DFT results

compound & symmetry & case & functional & isomer shift against Ir metal (Ir) [mm/s] \\
\hline
Pd2IrTe4 & C2/m & 193Ir Mössbauer spectrum & r2SCAN & -1.15 \\